At the r2SCAN ΔSCF on r2SCAN+rVV10 geometries level, a surface Ge atom (bonded to H and 2 Ge, and to O of the adsorbate; level with the adsorbate-free surface's top heavy atom) beside reacted RuO4 (split into GeHO3Ru (with GeH from the slab, on Ge) and O (on Ge)) on H/Ge(100)-(2×1) (1 ML, one H per dimer atom) (coverage 0.78 per nm²) (remark: its lab check passed, but had no case like this; a 3p hole stands in for the 3d one; other products may be lower) shows a core-level Ge 3d5/2 binding energy (from the vacuum level of the adsorbate-free surface, calibrated to one measured line) of 34.17 eV, a core-level Ge 3d5/2 binding-energy shift (relative to the substrate's own line) of 0.51 eV, an initial-state part of the Ge 3d5/2 shift (relative to the substrate's own line) of 0.09 eV and a final-state (screening) part of the Ge 3d5/2 shift (relative to the substrate's own line) of 0.42 eV.